Computed values

| formula | case | theory | remark | adsorption energy before reaction (negative if bound) [eV] | reaction energy (from the separated reactants to the product) [eV] |
|---|---|---|---|---|---|
| H-covered Si(110) surface, apart from the reacting sites | reaction PH2C(CH3)3(g) → PHC(CH3)3* + H* (dissociative adsorption) at two bonded surface atoms (bare Si and bare Si), 1.25 nm² supercell | r²SCAN+rVV10 | not checked against measurements | -1.57 | -2.19 |